Calculated properties

HfTiSi₂O₈ [I-4m2, no. 119], +2.4% biaxial strain parallel to (001)
functional: GW (G0W0 from PBEsol)
computed band gap: 4.3 eV

AlB₃N₂P₂ [P3m1, no. 156], -1.2% biaxial strain parallel to (0001)
functional: GFN1-xTB (tight binding)
computed band gap: 0.0 eV

B₆N₅P [R32, no. 155]
functional: HSE06@PBE
computed band gap: 2.6 eV

ordered GeS₀.₅Se₀.₅, nanosheet, biaxially strained in plane by -1.2%
functional: LDA (VWN)
computed band gap: 0.8 eV